CdZn6O7 in Imm2, neutral O vacancy (site 2 of 4), 28-atom cell; ωB97X; calculated largest gap near E_F: 6.236 eV; calculated highest occupied to lowest unoccupied eigenvalue gap: 6.236 eV
W3Co2Al3 in P-62m, no. 189; r2SCAN; volume: 14.3 Å^3/atom
NiAl5 in P4/mmm, (110) surface, 7.9 Å film; r2SCAN (remark: doubtful); mean density of states in a window of roughly ±0.2 eV centred on E_F: 0.456 states/eV per atom
(110) ordered K0.2Na0.8I surface in I4/mmm, no. 139, slab thickness = 9.8 Å; HSEsol; VBM depth below vacuum: 6.50 eV
ordered In2Si0.5Ge0.5STe2 in Amm2, no. 38; LDA; calculated band gap E_g: 0.00 eV
YPt2Si in Pnma, no. 62, Ge on the Si site (Ge_Si), 1/8 substitution; r2SCAN+SOC; mean density of states in a window of roughly ±0.4 eV centred on E_F: 0.344 states/eV per atom
Ba2LaRh in P4/nmm, (101) surface, 8.0 Å film; HSE12s; electron work function: 2.37 eV
Sc3RhNi2 in P4/mmm, no. 123; PBEsol; elastic tensor component C33: 190.2 GPa; elastic tensor component C44: 56.32 GPa; Hill-averaged Poisson ratio: 0.320; polycrystalline longitudinal sound velocity: 5.621 km s⁻¹; transverse elastic wave velocity in the polycrystal: 2.889 km s⁻¹; Debye temperature from elastic wave velocities: 385.9 K
(110) Ru4PdSi5 surface in P4/mmm, no. 123, slab thickness = 4.1 Å; PET-OMat-S (machine-learned potential); surface energy per unit area: 1.38 J m-2
(100) ordered Ga0.8Al0.2P0.8As0.2 surface in I-4m2, no. 119, slab thickness = 7.8 Å; HSE06; calculated band gap E_g: 1.81 eV
Sr3La4O9 in R3, no. 146, neutral O-site vacancy (V_O) (site 3 of 3), 32-atom cell, chemical potentials of the pure elements; MACE-MPA-0 (machine-learned potential); defect formation energy: 5.34 eV
KNa2Au3P2 in R-3m, no. 166, neutral P-site vacancy (V_P), 32-atom cell, chemical potentials of the pure elements; PET-OMat-S+D3(BJ) (machine-learned potential); defect formation energy: 1.69 eV
BaLa2ZnS5 in I4/mcm, no. 140, Cd on the Zn site (Cd_Zn), 1/4 substitution; r2SCAN0; calculated largest gap near E_F: 3.179 eV; calculated highest occupied to lowest unoccupied eigenvalue gap: 3.179 eV
(010) ordered Cs0.5K0.5PtO2 surface in Amm2, no. 38, slab thickness = 12.7 Å; MACE-MPA-0 (machine-learned potential); surface energy per unit area: 0.15 J m-2
(001) Rb2TcBr2I4 surface in C2/m, no. 12, slab thickness = 12.6 Å; HSE06 (remark: doubtful: it includes the strain energy of another functional's geometry); surface energy per unit area: 0.05 J m-2
ScCrO4 in Cmcm, no. 63, Mn on the Cr site (Mn_Cr), 1/6 substitution; PBEsol; mean density of states in a window of roughly ±0.4 eV centred on E_F: 0.382 states/eV per atom; spin polarization around the Fermi energy: 88.51 %; total magnetic moment per cell: 7 μ_B; largest local spin magnetic moment μ_spin: 1.475 μ_B